{"formula": "transition state of the gas-phase oxidative addition Rh(acac)(CO) + N2H4 → Rh(acac)(NH2)2(CO)", "case": "singlet path; acac: acetylacetonate", "xc": "ωB97X-D3(BJ)", "remark": "spin-contaminated", "N-N distance (breaking bond) [Å]": 1.94, "N-N Mayer bond order (breaking bond)": 0.58, "Rh-N distance (shorter forming bond) [Å]": 1.98, "Rh-N Mayer bond order (shorter forming bond)": 0.74, "Rh-N distance (longer forming bond) [Å]": 2.31, "Rh-N Mayer bond order (longer forming bond)": 0.47}
{"formula": "Al", "sg": "No. 225", "case": "N–N interstitial–interstitial complex, supercell, N_sites = 108", "xc": "r²SCAN", "N-N distance (in the most stable configuration found) [Å]": 2.84}